{"compound": "stibnite S₃Sb₂", "system": "Au(Sb) center, on the 4c site with 6 S neighbours at a mean 2.84 Å", "method": "DD-RSH-CAM", "Au–S nearest-neighbour bond length for charge -2 [angstrom]": 2.38, "displacement of Au from the lattice site in charge state -2 [angstrom]": 1.41}
{"compound": "amorphous In-Ga-Zn-O (In:Ga:Zn = 2:1:3)", "system": "In atom (with a share of the trapped electrons; neighbours O at 2.08, 2.19, 2.25 and 2.64 Å; nearest metal Ga at 2.58 Å; 3.75 Å from the defect) at interstitial H (charge -1; as a hydroxyl; nearest metals Zn at 2.4 Å, Ga at 2.5 Å, Ga at 2.5 Å, Ga at 2.6 Å and Zn at 3.3 Å)", "method": "r²SCAN", "remark": "such values missed their lab check, which had only other elements; a learned potential made the glass; metals trap two of the electrons, and in HSE06 such forms are almost never as stable as charge +1; includes a lasting rearrangement of the glass", "QCC C_Q for In-115 [MHz]": -471, "EFG asymmetry parameter η": 0.44}